DFT results

formula	space group	system	theory	remark	result
Na<sub>4</sub>KI<sub>5</sub>	Immm	-	DFT-PBEsol	-	S-wave velocity of the polycrystalline material 1.502 km/s; Debye temperature (elastic) 152.4 K
TaSeTe	P3m1	sheet, 2 layers	r2SCAN+SOC	doubtful	work function Φ 4.8 eV
Ga<sub>4</sub>SiGeSe<sub>2</sub>	I-4	-	vdW-DF3-opt1	-	harmonic mean of the directional hole effective masses 0.106 m₀
Be2HgZn3Te6	Cm	neutral Te vacancy (site 1 of 6), 36-atom cell, from the pure elements	PET-OMat-S+D3(BJ) (machine-learned potential)	-	defect formation enthalpy ΔH<sub>f</sub> 3.3 eV
V<sub>2</sub>MnS<sub>6</sub>	C2/m	-	rVV10	without LO-TO splitting	highest Γ-point phonon frequency 428 cm^-1
Cu<sub>2</sub>Li<sub>3</sub>NaAs<sub>2</sub>	Pm	-	DFT-HSE06	doubtful: it includes the strain energy of another functional's geometry	formation enthalpy -0.5 eV/atom
CdZn5Se6	C222	Fe substituting for Zn (site 1 of 3), 1 in 10	TASK	-	total magnetic moment per cell 4 Bohr magnetons; largest atomic spin magnetic moment 3.563 Bohr magnetons
Al<sub>2</sub>InPSb<sub>2</sub>(11-20) surface	P3m1	t<sub>film</sub> = 6.4 Å	DFT-PBEsol	-	EA 4.8 eV
ScInCrF6	C2	(100) surface, 11.6 Å film	DFT-r2SCAN	-	EA 3.0 eV
ZrSr<sub>2</sub>O<sub>4</sub>(010) surface	Pbam	t<sub>film</sub> = 10.2 Å	DFT-HSE06	-	average nearest-neighbor distance 2.176 angstrom; distance between the top and bottom atomic planes of the slab 8.708 angstrom; closest atom–atom distance 2.031 angstrom
Ga<sub>2</sub>Ag<sub>7</sub>Au<sub>2</sub>(010) surface	C2/m	t<sub>film</sub> = 4.0 Å	DFT-r2SCAN	-	average nearest-neighbor distance 2.605 angstrom; distance between the top and bottom atomic planes of the slab 3.161 angstrom; closest atom–atom distance 2.513 angstrom
Pd<sub>2</sub>Te<sub>3</sub>	R-3m	neutral point defect Vac<sub>Pd</sub>, simulation box of 35 atoms	MGGAC	-	density of states within about 0.4 eV of the Fermi energy 0.521 states/eV per atom